Computed values

| Crystal | System | Theory | Remark | Result |
|---|---|---|---|---|
| a free-standing (-111) film of 5 cation layers cut from monoclinic (P21/c) HfO2 | with 2 × (O replaced by NH) on each face per 44 Å² cell | r2SCAN+rVV10 | not checked against measurements | average net cation charge from Bader analysis in cation layer 1 from the surface, mean of both surfaces 2.58 e; average net cation charge from Bader analysis in cation layer 2 from the surface, mean of both surfaces 2.65 e; average net cation charge from Bader analysis in cation layer 3 from the surface, mean of both surfaces 2.65 e |
| Pca2_1 Hf0.5Zr0.5O2 (011) slab in vacuum (8 cation layers) | polar axis c, Hf and Zr in alternate planes, with 1 × (O²⁻ added on the positive face and O²⁻ taken off on the negative face) per 37 Å² cell | r2SCAN+rVV10 | not checked against measurements; it may have no barrier to the lower form; only metastable | average net cation charge from Bader analysis in cation layer 1, counted from the face with positive bound charge 2.57 e; average net cation charge from Bader analysis in cation layer 2, counted from the face with positive bound charge 2.63 e; average net cation charge from Bader analysis in cation layer 3, counted from the face with positive bound charge 2.67 e; average net cation charge from Bader analysis in cation layer 4, counted from the face with positive bound charge 2.67 e; average net cation charge from Bader analysis in cation layer 5, counted from the face with positive bound charge 2.67 e; average net cation charge from Bader analysis in cation layer 6, counted from the face with positive bound charge 2.65 e |
| Pca2_1 ZrO2 (110) slab in vacuum (8 cation layers) | polar axis c, with 3 HF taken up on each face per 37 Å² cell | r2SCAN+rVV10 | not checked against measurements | average net cation charge from Bader analysis in cation layer 1 from the surface, mean of both surfaces 2.74 e; average net cation charge from Bader analysis in cation layer 2 from the surface, mean of both surfaces 2.69 e; average net cation charge from Bader analysis in cation layer 3 from the surface, mean of both surfaces 2.68 e; average net cation charge from Bader analysis in cation layer 4 from the surface, mean of both surfaces 2.68 e |